{"formula": "vacuum-separated Hf₀.₅Zr₀.₅O₂ (001) slab containing 6 cation layers and constructed from the monoclinic structure (space group P21/c)", "case": "Hf/Zr alternating plane by plane, after adsorption of 2 NH₃ per side per 27 Å² cell", "xc": "r2SCAN+rVV10", "remark": "not checked against measurements; sensitive to the arrangement of H", "mean bond distance of NH₂ bridging 2 cations on the side with the higher vacuum level [angstrom]": 2.28, "average Bader charge q(NH₂) at sites with 2 nearest-neighbour cations on the face of higher vacuum level [e]": -0.62, "average bond length of NH₃ bonded to 1 cation on the surface with the higher vacuum level [angstrom]": 2.47, "mean Bader charge on NH₃ coordinated to 1 cation on the higher-vacuum-level side [e]": 0.04, "mean d(M–O_2c) on the higher-E_vac face [angstrom]": 2.04, "mean net atomic charge from Bader analysis for oxygen bonded to 2 cations at the surface with the higher vacuum energy level [e]": -1.29}